DFT results

amorphous SiO2 with 4.1 OH per nm², bis(ethylcyclopentadienyl)ruthenium adsorbed on a full inhibitor layer of trimethoxy(propyl)silane (bound by Si(nPr)(OMe)3 + H* → SiC5H13O2* + CH4O; 2.8 per nm²), less one molecule per cell,, 1.45 nm² cell by transition-state theory on ωB97M-V//r²SCAN+rVV10 (remark: not checked against measurements; one patch of a glass that a learned potential made; the slab has a lower form; with estimated vibrations) -> Arrhenius desorption activation energy of the intact molecule at 250 °C 0.82 eV, common logarithm of k_des in s⁻¹ for the molecularly adsorbed species leaving intact at 150 °C 8.5, common logarithm of k_des in s⁻¹ for the molecularly adsorbed species leaving intact at 250 °C 10.4, common logarithm of k_des in s⁻¹ for the molecularly adsorbed species leaving intact at 350 °C 11.6
bare a-InGaZnO4, Ti atom (bonded to 4 N, and to O of the surface) of intact adsorbed Ti(NMe2)4, areal coverage of 0.86 per square nanometer by r²SCAN ΔSCF on r²SCAN+rVV10 geometries (remark: not checked against measurements; one small patch, and a learned potential made the glass; at best metastable, as a reacted form is lower; less sure for a transition metal in a compound) -> core-level Ti 2p3/2 binding-energy shift (relative to Ti bonded to 4 N in gaseous Ti(NMe2)4) 1.53 eV, initial-state part of the Ti 2p3/2 shift (relative to Ti bonded to 4 N in gaseous Ti(NMe2)4) 2.59 eV, final-state (screening) part of the Ti 2p3/2 shift (relative to Ti bonded to 4 N in gaseous Ti(NMe2)4) -1.06 eV